First-principles data

Compound, Symmetry, System, Method, Remark, Result
Ge–H bond of the Ge cluster Ge(GeH3)3–H oxidized by aqueous H2O2 in the presence of HCl, -, "one-step oxidation mechanism, with 3 additional explicit waters, etchant as a preformed complex at 1 M", LC-ωPBE-D3(BJ)/SMD//B3LYP-D4, this method missed its lab check; ωB97M-V's barriers for Ge and SiGe are far above those from measured etch rates, "Gibbs free energy barrier at 25 °C (largest rise from the reactants or any preceding minimum) 142.1 kJ mol⁻¹; log₁₀(k_TST/s⁻¹) per bond (25 °C, [preassociated etchant] = 1 M) -12.1"
"bare, unpassivated amorphous Al2O3", -, "Ga atom (in C2H6Ga; bonded to 2 C, and to 2 O of the surface) of reacted GaMe3 (split into C2H6Ga (on O) and CH3 (on Al)), θ = 0.90 nm⁻²", r2SCAN+rVV10, "one small patch, and a learned potential made the glass; other products may be lower", shortest Ga-C bond distance 1.94 Å; d_max(Ga–C) 1.95 Å; min. Ga-O bond length (to surface) 1.92 Å; longest Ga–O bond length to the surface 2.23 Å; vertical distance above the highest heavy atom of the adsorbate-free surface 1.2 Å
Si3H8* → SiH3SiH2SiH2* + H* step on Si-terminated TaSi2(10-12) at a N(CH3)2 precoverage of 3.9 nm⁻², -, surface cell area 1.53 nm², optB88-vdW//rev-vdW-DF2, "the same calculation in rev-vdW-DF2 missed its lab check on clean surfaces' barriers; an adsorbed state may be short-lived; it may split as it lands; the surface itself rearranges; the layer rearranges into a higher form than its reference, and a lower one may exist", "ETS − EIS, with the adsorbed reactant as initial state 0.85 eV"
Ge(110) surface covered with adsorbed hydrogen, -, "reaction Cl(g) + H* → HCl(g) (abstraction by a radical) at a surface Ge atom, 1.36 nm² surface cell", rev-vdW-DF2//r2SCAN+rVV10, r2SCAN+rVV10 missed its lab check on barriers; no saddle was found, effective energy barrier including the desorption step (largest climb from any state to any later state) 0.22 eV
CH3OH(ads) → CH3O(ads) + H(ads) on Ir(111) at an O precoverage of 9.7 nm⁻², -, surface cell area 1.03 nm², RPBE//rev-vdW-DF2, "the barrier may be too high, as the path starts above the reactants' lowest state; the layer rearranges into a higher form than its reference, and a lower one may exist; the search may have missed a lower arrangement of the layer", "saddle-point energy with respect to the gaseous reactant 1.63 eV; TS energy shift, covered minus clean surface, gas-referenced 0.87 eV"
TiSi2 (titanium disilicide), No. 63, "bound P–vacancy pair, with the vacancy on the Si site,, energetically most favorable Si site", PBEsol on rescaled r2SCAN geometries, "not checked against measurements; the lowest interstitial has a host atom off its site, which may take a high barrier to reach; in the undisturbed crystal it would dissolve less, bind to vacancies more strongly and perhaps move faster", common logarithm of the vacancy content per matrix atom that puts half of the P in P–vacancy complexes at 100 °C -74.9; common logarithm of the vacancy content per matrix atom that puts half of the P in P–vacancy complexes at 400 °C -41.5; common logarithm of the vacancy content per matrix atom that puts half of the P in P–vacancy complexes at 800 °C -25.9
α-quartz silicon(IV) oxide, -, "Zr-vacancy pair (Zr_Si–v_O), lowest-energy configuration for each charge state", HSE06, the supercell may bias an open shell's anisotropy; not checked against measurements, "minimum eigenvalue of the elastic dipole tensor P(q = -1), electron chemical potential at the VBM (positive for a defect that expands the host) -0.7 eV; elastic dipole tensor, middle principal component, q = -1, EF at VBM, positive if the defect expands the lattice 4.8 eV; largest eigenvalue of the defect force-dipole tensor at charge -1, with the Fermi level at the valence band edge (positive when the defect expands the lattice) 7.5 eV"
β-Si3N4(0001) with 6.0 NH2 and 6.0 NH per nm², -, "band of the antisymmetric N-H stretch of weakly hydrogen-bonded NH2 bonded to Si (one mode per cell) at the reacting site after the step N-HfCl3* + N2H4 → N-HfCl2(NHNH2)* + HCl (earlier: HfCl4 binds at N-H and loses Cl as HCl), 1.5 nm² cell", rev-vdW-DF2, the product may have lower forms, mean bond length ⟨r⟩ of the stretching bonds 1.020 Å
baddeleyite-type hafnium dioxide, -, "Si-H pair (Si_Hf–H_i), total magnetic moment 1 μB for q = 0 and 0 μB for q = -1", r²SCAN, one charge is never the lowest (negative U); the host also self-traps holes; such energies were too low in their lab check, vertical absorption energy for exciting a valence band electron to the defect at charge 0 4.27 eV
FeF3(01-12) (5-fold-coordinated site), -, "reaction Fe(acac)* + 2 F* → Fe vacancy + FeF2(acac)(g) at a top Fe atom (originally bonded to 5 F), 1.33 nm² surface cell", HSE06-D3(BJ)//r2SCAN+rVV10, not checked against measurements, desorption energy of the volatile etch product 4.10 eV
amorphous indium-gallium oxide (3:1 In:Ga), -, "O atom (bonded to 3 In and 1 Ga at 1.89 to 2.25 Å), defect-free, melt-quenched sample 5", HSE06 on r2SCAN geometries, such values missed their lab check; a learned potential made the glass, C_Q(¹⁷O) 1.17 MHz
"AlP:Zn (F-43m, N_Zn = 7.6×10²⁰ cm⁻³, 3.12% of Al sites)", -, "neutral dopants on a regular lattice, r2SCAN cell of the dopant-free crystal, SOC off", TASK on r2SCAN geometries, not checked against measurements, free-hole density normalized to the dopant density (p/N_dop) 1
reaction ScCp3* → ScCp2* + (Cp)* on Al/Sc-terminated Al3Sc(111) precovered with 2.5 (Cp) per nm², -, surface cell area 2.03 nm², harmonic transition-state theory on r2SCAN+rVV10//rev-vdW-DF2, "the same calculation in rev-vdW-DF2 missed its lab check on clean surfaces' barriers; the surface itself rearranges; an adsorbed state may be short-lived; only an estimate, as no saddle converged; may be too fast, as any rise to the separated fragments isn't counted", log10 of the rate constant of the forward reaction in s⁻¹ at 200 °C 4.6; log10 of the rate constant of the forward reaction in s⁻¹ at 300 °C 6.2; log10 of the rate constant of the forward reaction in s⁻¹ at 400 °C 7.3
amorphous gallium-zinc oxide (1:1 Ga:Zn), -, "O atom (bonded to 1 Ga and 2 Zn at 1.80 to 1.96 Å), defect-free, melt-quenched sample 4", HSE06 on r2SCAN geometries, such values missed their lab check; a learned potential made the glass, C_Q(¹⁷O) 5.57 MHz
solid Al2(C5H10N)2H4 (C5H10N has SMILES C1CC[N-]CC1), -, P21/c molecular crystal with 2 formula units in the primitive unit cell, r2SCAN+rVV10//rev-vdW-DF2, the same calculation in rev-vdW-DF2 missed its lab check on differences between like compounds; melting and decomposition are ignored, base-10 logarithm of the vapor pressure in Pa at 75 °C 0.6
InN(000-1) surface with hydrogen adatoms, -, "reaction AlCH3(g) + H* → AlH(CH3)* (insertion in a surface bond) at a surface N atom, 0.75 ML H coverage, 1.30 nm² surface cell", rev-vdW-DF2//r2SCAN+rVV10, not checked against measurements, Ea (relative to the adsorbed state) 1.74 eV; transition-state energy relative to the separated reactants -0.83 eV; reverse activation energy 1.72 eV
silicon (001)-2x1 passivated with hydrogen except at the sites involved, -, "reaction Ga(CH3)2* + H* → GaCH3* + CH4(g) (elimination from an adsorbed fragment; the group's CH3 leaves with the other site's H) at the two atoms of one dimer (Ge-Ga(CH3)2 and Ge-H), 2.36 nm² supercell", transition-state theory on HSE06-D3(BJ)//r2SCAN+rVV10 with a CCSD(T) cluster correction, not checked against measurements, log₁₀[k(400 °C)/s⁻¹] for the barrier-crossing step -2.4; log₁₀[k(600 °C)/s⁻¹] for the barrier-crossing step 1.0; log₁₀[k(800 °C)/s⁻¹] for the barrier-crossing step 3.2; log₁₀[k(1000 °C)/s⁻¹] for the barrier-crossing step 4.6
"MoCl5 on tetragonal MoSi2(112), Si-terminated, precovered with N(CH3)2 (3.2 nm⁻²)", -, surface cell area 1.24 nm², optB88-vdW//rev-vdW-DF2, the same calculation in rev-vdW-DF2 missed its lab check on clean surfaces, "adsorption energy, with more negative values meaning stronger binding -2.56 eV"
Mo((CH3)3CN)2(N(CH3)2)2 adsorbed on Mo(321) precovered with 9.0 NH per nm², -, surface cell area 1.67 nm², optB88-vdW//rev-vdW-DF2, "the same calculation in rev-vdW-DF2 missed its lab check on clean surfaces; the layer rearranges into a higher form than its reference, and a lower one may exist; it may split as it lands; the search may have missed a lower arrangement of the layer", "adsorption energy, with more negative values meaning stronger binding -2.39 eV"
Ni(CH2CHCH2)(CH2CHCH)(a) → Ni(CH2CHCH2)(a) + CH2CHCH(a) at the Al-terminated Ni2Al3(10-11) surface, -, -, rev-vdW-DF2, "the saddle has no imaginary mode on a rigid slab; the barrier may be far too high, as the path may not begin at the reactant's lowest pose", d(Ni–C) at the transition state for the bond being cleaved 2.67 Å; Bader charge on the adsorbate in the transition state (net) -3.17 e; ZPVE correction to the forward barrier height -0.01 eV
"dimerized silicon (100)-(2×1) whose dimers each carry one hydrogen atom and one OH group, the latter always on the same side of the row", -, "reaction O-H* + Zr(NMe2)4 → O-Zr(NMe2)3* + HNMe2 (first ligand exchange), 1.18 nm² supercell", r2SCAN+rVV10, not checked against measurements, reactant adsorption energy (negative if bound) -1.36 eV
cyclopentadiene dehydrogenation (CpH* → (Cp)* + H*) on Rh(100), -, -, r2SCAN+rVV10//rev-vdW-DF2, the same calculation in rev-vdW-DF2 missed its lab check, "ETS − EIS, with the adsorbed reactant as initial state 0.17 eV; saddle-point energy with respect to the gaseous reactant -2.87 eV"
pristine In0.5Ga0.5As(110), -, "As atom (bonded to 3 H, and to Ga of the surface) of intact adsorbed AsH3, θ = 0.69 nm⁻²", HSE06 ΔSCF on r2SCAN+rVV10 geometries, "its lab check passed, but had no case like this; the alloy is an ordered stand-in; its calibration, in a metal, may not carry over", "As 3d5/2 binding energy (referenced to the vacuum level of the adsorbate-free surface, calibrated to one measured line) 48.03 eV"
monoclinic zirconium oxide, -, "Cl-H pair (Cl_O–H_i), charge +1, spin 1/2, on the O site with 3 Zr at a mean 2.09 Å, about C1 symmetry, nucleus: O with 1 H at 0.97 Å and 3 Zr at 2.21 to 2.27 Å, 2.27 Å from the atom with the most spin", HSE06, this charge is never the stable one, ¹⁷O isotropic hyperfine coupling constant 2.09 MHz; anisotropic part b of the ¹⁷O hyperfine interaction (A∥ = a_iso + 2b) -2.05 MHz; ¹⁷O nuclear quadrupole coupling e²Qq/h -5.61 MHz; EFG asymmetry parameter η 0.34; Voronoi spin population of the atom 0.023 electrons; PAW-sphere p spin population of the atom 0.002 electrons